First-principles data

Compound	Symmetry	Theory	Result
Cs2TeO4	Pnma, no. 62	r²SCAN	D_calc 4.54 g/cm3; decomposition energy (negative if stable) -115 meV atom⁻¹; crystal binding energy relative to isolated atoms 3.67 eV per atom
YCo3Ni2	P6/mmm, no. 191	r²SCAN	D_calc 7.78 g/cm3; decomposition energy (negative if stable) 47 meV atom⁻¹; crystal binding energy relative to isolated atoms 4.75 eV per atom; DOS at E_F 0.90 per eV per atom